methyl-functionalized amorphous SiO₂ (model of SiOCH) with 2.8 Si-CH₃/nm² and 1.4 OH/nm², reaction O-[C3H9Si]* + HfCl4 → O-HfCl3* + [C3H9Si]Cl at a full inhibitor layer of (dimethylamino)trimethylsilane (bound by SiMe3(NMe2) + H* → SiC3H9* + C2H7N; 0.7 per nm²), 1.45 nm² cell, gas at 10 Pa
functional: transition-state theory on HSE06-D3(BJ)//r²SCAN+rVV10
remark: not checked against measurements; one patch of a glass that a learned potential made; the slab may have a lower form; with estimated vibrations
common logarithm of the forward reaction rate coefficient (per second, from the adsorbed state) at 250 °C: -1.0